{"formula": "SnMnO4", "sg": "Cmmm, no. 65", "xc": "DFT (PBE)", "total magnetic moment per atom [μB/atom]": 0.50}
{"formula": "C14 ZrMn2", "sg": "P63/mmc", "xc": "DFT (PBEsol)", "total magnetic moment per atom [μB/atom]": 0.34}
{"formula": "Fe2BiSbO6", "sg": "Cm, no. 8", "case": "(100) in-plane biaxial strain of -2%", "xc": "PW91", "total magnetic moment per atom [μB/atom]": 0.98}
{"formula": "NiCoO2", "sg": "R-3m, no. 166", "case": "(0001) in-plane biaxial strain of -1.2%", "xc": "DFT (PBEsol)", "total magnetic moment per atom [μB/atom]": 0.25}
{"formula": "NiCuAsO4", "sg": "P2_1/c, no. 14", "xc": "PBE+U", "total magnetic moment per atom [μB/atom]": 0.29}
{"formula": "CrSb (chromium antimonide)", "sg": "P6_3/mmc, no. 194", "case": "at 7.5 gigapascals", "xc": "DFT-LDA", "total magnetic moment per atom [μB/atom]": 1.10}
{"formula": "InSbNi2O6", "sg": "R3, no. 146", "xc": "DFT (PBEsol)", "total magnetic moment per atom [μB/atom]": 0.00}
{"formula": "LiCo2O4", "sg": "P2/m", "case": "-0.75% uniaxial strain along [010]", "xc": "DFT (PBE)", "remark": "doubtful", "total magnetic moment per atom [μB/atom]": 0.14}
{"formula": "Y3Ni13B2", "sg": "P6/mmm", "case": "at 4.5 GPa", "xc": "r2SCAN meta-GGA", "total magnetic moment per atom [μB/atom]": 0.09, "expt.": "Y3Ni13B2 (phase not stated) at ambient pressure: saturation moment per atom 0.0139 μB (5 K, in 5 T, weak ferromagnetism)"}
{"formula": "Cr2TlKF6", "sg": "Fm-3m, no. 225", "case": "(001) in-plane biaxial strain of +3%", "xc": "AM05", "total magnetic moment per atom [μB/atom]": 0.80}
{"formula": "ZnPdMn2", "sg": "P4/mmm, no. 123", "case": "(001) in-plane biaxial strain of +1.2%", "xc": "DFT (PBEsol)", "remark": "not the ground state", "total magnetic moment per atom [μB/atom]": 1.94}
{"formula": "CrBr2", "sg": "C2/m", "case": "at 3 GPa", "xc": "r2SCAN meta-GGA", "remark": "not the ground state", "total magnetic moment per atom [μB/atom]": 1.33}
{"formula": "calcite-type iron borate", "xc": "r2SCAN meta-GGA", "total magnetic moment per atom [μB/atom]": 0.00}
{"formula": "ZnCoCs6Cl10", "sg": "I-42m, no. 121", "case": "uniaxial strain ε = -1.6% along [110]", "xc": "revPBE", "total magnetic moment per atom [μB/atom]": 0.17}
{"formula": "Ti2MnCdO6", "sg": "R-3, no. 148", "case": "R-3-type order, 0% pairs of dissimilar atoms", "xc": "RPBE", "remark": "not the ground state", "total magnetic moment per atom [μB/atom]": 0.50}
{"formula": "quadruple perovskite calcium copper ruthenate", "xc": "SCAN", "total magnetic moment per atom [μB/atom]": 0.06}
{"formula": "CrN (chromium nitride)", "sg": "I4/mmm, no. 139", "case": "+1.5% shear deformation between [110] and [001]", "xc": "DFT-LDA", "total magnetic moment per atom [μB/atom]": 0.00}
{"formula": "CrMgO2", "sg": "P4/mmm, no. 123", "xc": "AM05", "remark": "not the ground state", "total magnetic moment per atom [μB/atom]": 0.51}
{"formula": "MnLiC2O6", "sg": "R-3, no. 148", "xc": "PBE+U", "total magnetic moment per atom [μB/atom]": 0.40}
{"formula": "Mn2SSe", "sg": "P-6m2, no. 187", "case": "at 20 gigapascals", "xc": "DFT (PBEsol)", "total magnetic moment per atom [μB/atom]": 0.00}
{"formula": "Ni3Fe3C2", "sg": "C2, no. 5", "case": "under uniaxial strain of -4.5% in the [001] direction, other dimensions fixed", "xc": "DFT (PBE)", "total magnetic moment per atom [μB/atom]": 0.78}
{"formula": "PbCuCoFe", "sg": "F-43m, no. 216", "xc": "WC", "total magnetic moment per atom [μB/atom]": 1.01}
{"formula": "NaLiMn2Se4", "sg": "Pm", "xc": "DFT (PBE)", "total magnetic moment per atom [μB/atom]": 1.00}
{"formula": "VSrS3", "sg": "P6_3/mmc, no. 194", "case": "constrained to the BaVS3 lattice", "xc": "DFT (PBE)", "total magnetic moment per atom [μB/atom]": 0.15}